## KNaLiSb (R3m)
DFT-PBEsol results
lowest q = 0 optical phonon frequency ν_opt (minus sign if imaginary): 84.08 cm-1

## MoVN (P4/nmm), lattice parameters set to NbMoN values
HISS results
lowest q = 0 optical phonon frequency ν_opt (minus sign if imaginary): -142.4 cm-1

## Ir3Au (R-3m)
DFT (LDA) results
lowest q = 0 optical phonon frequency ν_opt (minus sign if imaginary): 58.83 cm-1

## Cd5OTe4 (I-4m2)
DFT-r2SCAN results
lowest q = 0 optical phonon frequency ν_opt (minus sign if imaginary): 23.31 cm-1
lattice thermal conductivity at 300 K, averaged over x, y and z: 1.328 W m-1 K-1
lattice thermal conductivity perpendicular to the c axis at 300 K: 1.592 W m-1 K-1
average lattice thermal conductivity of the isotopically pure crystal at 300 K: 1.336 W m-1 K-1

## Au2InAsS4 (P1)
DFT-PBEsol results
lowest q = 0 optical phonon frequency ν_opt (minus sign if imaginary): 29.79 cm-1
ε_∞ (isotropic average): 9.266
n_∞ (orientational average): 3.044

## AgBSiO4 (I-4)
MACE-MPA-0 (machine-learned potential) results
lowest q = 0 optical phonon frequency ν_opt (minus sign if imaginary): 95.17 cm-1

## silicon disulfide (Pnnm)
DFT-PBEsol results
lowest q = 0 optical phonon frequency ν_opt (minus sign if imaginary): -73.44 cm-1

## CuRh5 (P4/mmm), pressure: 4 GPa
PET-OMat-S (machine-learned potential) results
lowest q = 0 optical phonon frequency ν_opt (minus sign if imaginary): 91.78 cm-1

## ZnCuPtTa (F-43m)
GAM results
lowest q = 0 optical phonon frequency ν_opt (minus sign if imaginary): 131.9 cm-1

## Sr2Ge3Al5 (P-4m2)
PET-MAD-S 1.6 (machine-learned potential) results
lowest q = 0 optical phonon frequency ν_opt (minus sign if imaginary): 59.32 cm-1

## Al5PtRu4 (P4/mmm), lattice parameters set to Co4PtAl5 values
DFT-r2SCAN results
lowest q = 0 optical phonon frequency ν_opt (minus sign if imaginary): 84.88 cm-1

## Co3Fe2Mn (P4/mmm), +2.4% biaxial strain parallel to (110), zero out-of-plane strain
MACE-MPA-0 (machine-learned potential) results
lowest q = 0 optical phonon frequency ν_opt (minus sign if imaginary): 128.5 cm-1

## Ga2CuLa (R-3m)
DFT-HSE06 results
lowest q = 0 optical phonon frequency ν_opt (minus sign if imaginary): 90.75 cm-1

## Ru2WNbTa2 (Cmmm)
DFT-r2SCAN results
lowest q = 0 optical phonon frequency ν_opt (minus sign if imaginary): 100.5 cm-1

## Zn3SrO4 (Pm-3m)
vdW-DF-C09 results
lowest q = 0 optical phonon frequency ν_opt (minus sign if imaginary): -200.8 cm-1

## Pt2PdFe (P4/mmm), ε_[110] = -1.5%, uniaxial
EAM (force field) results
lowest q = 0 optical phonon frequency ν_opt (minus sign if imaginary): 109.3 cm-1

## In2Ni4ScLa (P-6m2)
DFT-HSE06 results
lowest q = 0 optical phonon frequency ν_opt (minus sign if imaginary): 63.15 cm-1

## B2Ga4As3Sb3 (P3m1)
DFT-r2SCAN results
remark: metallic, and in good metals electrons carry most of the heat; the lattice part leaves out scattering by electrons, so may be too high
lowest q = 0 optical phonon frequency ν_opt (minus sign if imaginary): 36.02 cm-1
lattice thermal conductivity at 300 K, averaged over x, y and z: 4.398 W m-1 K-1
lattice thermal conductivity perpendicular to the c axis at 300 K: 4.072 W m-1 K-1
average lattice thermal conductivity of the isotopically pure crystal at 300 K: 4.430 W m-1 K-1

## Bi2OS2 (P4/nmm), -1.5% biaxial strain parallel to (110)
MACE-MPA-0+D3(BJ) (machine-learned potential) results
lowest q = 0 optical phonon frequency ν_opt (minus sign if imaginary): 25.81 cm-1

## RhSbSe (P213)
DFT-r2SCAN results
lowest q = 0 optical phonon frequency ν_opt (minus sign if imaginary): 103.9 cm-1
lattice thermal conductivity at 300 K, averaged over x, y and z: 16.02 W m-1 K-1
average lattice thermal conductivity of the isotopically pure crystal at 300 K: 16.82 W m-1 K-1

## Ni4CaO8 (R-3m), +0.5% biaxial strain parallel to (0001)
DFT-r2SCAN results
lowest q = 0 optical phonon frequency ν_opt (minus sign if imaginary): 145.0 cm-1

## Zn2CdMg2S5 (R3m)
DFT-HSE06 results
lowest q = 0 optical phonon frequency ν_opt (minus sign if imaginary): 35.55 cm-1

## Sn2Zn2CaSr (P3m1)
PET-OMAD-S (machine-learned potential) results
lowest q = 0 optical phonon frequency ν_opt (minus sign if imaginary): 81.79 cm-1

## Pd5Ta (Cmmm), +1.6% biaxial strain parallel to (010)
MACE-MPA-0 (machine-learned potential) results
lowest q = 0 optical phonon frequency ν_opt (minus sign if imaginary): 78.06 cm-1

## MgS (R3m)
DFT-PBEsol results
lowest q = 0 optical phonon frequency ν_opt (minus sign if imaginary): 72.74 cm-1

## Zn2Pt2Ba (I4/mmm)
DFT-PBEsol results
lowest q = 0 optical phonon frequency ν_opt (minus sign if imaginary): 60.72 cm-1
phonon-limited basal-plane resistivity at 300 K: 17.50 μΩ·cm
c-axis ρ_e-ph at 300 K: 18.04 μΩ·cm
λ_e-ph: 0.299
electronic MFP λ_e (T = 300 K): 10.16 nm

## TiAg2BeS4 (I-42m)
DFT-r2SCAN results
lowest q = 0 optical phonon frequency ν_opt (minus sign if imaginary): 48.71 cm-1
ε_∞ (isotropic average): 7.540
n_∞ (orientational average): 2.746

## high-pressure clinoenstatite (magnesium metasilicate), -2.25% biaxial strain parallel to (001), zero out-of-plane strain
DFT-r2SCAN results
lowest q = 0 optical phonon frequency ν_opt (minus sign if imaginary): 171.7 cm-1

## FeSi-type RuGe
DFT-PBEsol results
lowest q = 0 optical phonon frequency ν_opt (minus sign if imaginary): 117.6 cm-1

## Rb4OBrI (I4mm)
DFT-PBEsol results
lowest q = 0 optical phonon frequency ν_opt (minus sign if imaginary): 23.69 cm-1

## RbCl2F (P4/mmm), ε_[100] = +1%, uniaxial
vdW-DF-C09 results
lowest q = 0 optical phonon frequency ν_opt (minus sign if imaginary): 57.66 cm-1

## Ni3Sn-type Rh3Mo
PET-OMat-S (machine-learned potential) results
lowest q = 0 optical phonon frequency ν_opt (minus sign if imaginary): 106.7 cm-1